Calculated properties

We ran DFT (r2SCAN) on the 119Sn Mössbauer spectrum of Ba$_2$Pt$_3$SnO$_{12}$ (space group Cm) and found that its isomer shift against CaSnO3 or SnO2 (Sn) is 0.23 mm/s, its quadrupole splitting (Sn) is -0.55 mm/s, its field gradient Vzz (Sn) is 6.58 ×10²¹ V/m² and its field gradient's asymmetry (Sn) is 0.12.

We ran DFT (r2SCAN) on FePt$_6$Ag (space group P4/mmm) and found that its mean Bader charge (Fe) is 1.08 e, its mean Bader charge (Pt) is -0.23 e and its mean Bader charge (Ag) is 0.32 e.

When Pa$_2$MgSb$_2$N$_2$ (space group C2/m) is calculated with DFT (r2SCAN), the energy above hull is 39 meV/atom, the cohesive energy is 5.47 eV/atom, the density is 8.84 g/cm³ and the formation energy with spin-orbit coupling is -1.336 eV/atom.

We ran DFT (r2SCAN) on Zr$_3$Rh$_2$PtAl$_3$ (space group P$\bar{6}$2m) and found that its elastic constant (C11) is 239 GPa, its elastic constant (C12) is 104 GPa, its elastic constant (C13) is 146 GPa, its elastic constant (C33) is 184 GPa and its elastic constant (C44) is 81.2 GPa.

When FeGa$_2$SeS$_3$ (space group P1) is calculated with DFT (r2SCAN), the bulk modulus is 46 GPa.

We ran DFT (r2SCAN) on Mg14AlSi (space group P-6m2) and found that its resistivity times mean free path along worst axis is 14.7 ×10⁻¹⁶ Ω m².

When MgPd$_5$Bi (space group P4/mmm) is calculated with DFT (r2SCAN), the reflectance (450 nm) is 59 %, the reflectance (550 nm) is 60 %, the reflectance (633 nm) is 63 % and the reflectance (650 nm) is 63 %.

When RbBeCmF$_6$ (space group P2$_1$/m) is calculated with hybrid DFT (HSE06), the theoretical least direct gap is 7.55 eV and the theoretical band gap with spin-orbit coupling is 6.56 eV.